Calculated properties

- BaPdSb3 (space group Pm-3m), wavelength: 532, thickness: 10: DFT-PBEsol lowest of the three principal plasma energies 5.08 eV, optical reflectance for 532 nm light 54 %, negative of the ratio of the real to the imaginary part of the permittivity at 532 nm 0.55, lightness index L* 81, CIELAB red–green component 5, CIELAB b* 16